Simulation summary

* MgBe<sub>2</sub>S<sub>3</sub> [R3m]: r2SCAN+rVV10 ΔH<sub>f</sub> -1.25 eV atom⁻¹
* AlB2-type TaB<sub>2</sub>: DFT-r2SCAN ΔH<sub>f</sub> -0.68 eV atom⁻¹; vs measured: formation enthalpy = -50.2 kcal/mol